Computed values

Calculations on the point defect Hg_{Ga} (site 1 of 4) in Ga4TeSe2S (P3m1) (1/16 substitution) with PBE+D3(BJ) yield a lattice constant a of 3.848 Å, a lattice constant c of 15.66 Å, a mean distance from the doped site to its 4 nearest neighbours of 2.626 Å and a change in volume per atom of 0.017 %.
Calculations on Mg4La2KRbO8 (I4/mmm) with GGA-PBEsol yield a density of 4.374 g/cm³, a mean distance to the nearest neighbour of 2.202 Å, a lattice constant a of 5.716 Å, a lattice constant c of 14.58 Å, a mean distance from K to its 8 nearest neighbours of 2.936 Å and a mean distance from Rb to its 8 nearest neighbours of 2.945 Å.
With SCAN, we obtain for the point defect P_{C} in Si3CGe2 (I-4m2) (1/5 substitution) (remark: doubtful: it includes the strain energy of another functional's geometry) a substitution energy of -2.14 eV.
Calculations on Al5PAs4 (I-4m2) with GGA-PBEsol (remark: doubtful) yield a mean electron effective mass of 0.32 electron masses.